Pt in Fm-3m, No. 225, Co_Pt at the (111) CTB by PBEsol on r2SCAN geometries (remark: not checked against measurements) -> segregation energy at the site closest to the fault plane (negative = bound) 0.027 eV, ΔE_seg (most favorable site near the fault, negative = segregation favored) -0.020 eV
Zn in place of one Al atom 2.9 Å below the Al-terminated NiAl(100) surface by rev-vdW-DF2 (remark: this method missed its lab check on pure metals) -> impurity segregation energy, E(this site) − E(same site type 5.7 Å deep) -0.10 eV
SiC in P63mc, interstitial Li at the double Shockley stacking fault (6,2) on (0001), 4H polytype, Zhdanov numbers counted towards the Si face, charge +1 by HSE06 on r2SCAN geometries (VASP) (remark: not checked against measurements; the roomier sites of the hexagonal layers at the fault's edges weren't tried; uncertain by about 0.01 eV from the potential step across the fault) -> E_seg to the most favorable site near the polar fault's center, referenced to the side where the guest is lower in energy (negative = binding) 0.009 eV
ZnS in F-43m, No. 216, He in an interstitial site at the intrinsic (111) stacking fault, q = 0 by HSE06 on r2SCAN geometries (remark: not checked against measurements) -> ΔE_seg, most favourable site in the fault, negative values favouring segregation -0.172 eV